Computed values

r2SCAN with half a core hole gives an O atom (neighbours Zn at 1.96 Å (which has 4 O), Zn at 2.01 Å (4 O), Zn at 2.03 Å (4 O), Zn at 2.05 Å (4 O)) in In-Ga-Zn oxide (amorphous, 3:1:1 metal atomic ratio) (defect-free quenched configuration #4, spectral broadening 1 eV, measured ZnO peak used as the energy calibration standard) (remark: such values missed their lab check; a learned potential made the glass) an onset of the O K-edge absorption (where the cross-section reaches 0.25 Mb) of 532.44 eV, a centroid of the O K-edge absorption (over 528 to 548 eV) of 538.55 eV, a peak energy of the O K-edge absorption (1st of 2 peaks) of 535.1 eV and a peak energy of the O K-edge absorption (2nd of 2 peaks) of 544.8 eV.
r2SCAN+rVV10 gives a 5-layer stack of WS2 in AbA BcB CbC BcB AbA stacking (stacking listed bottom to top, anions in uppercase) (remark: not checked against measurements) an interlayer binding energy (per interface) of 22.52 meV/Å², an electrostatic potential step (vacuum above minus below) of 0.0 mV and an out-of-plane 2D polarization (positive upward) of 0.000 pC/m.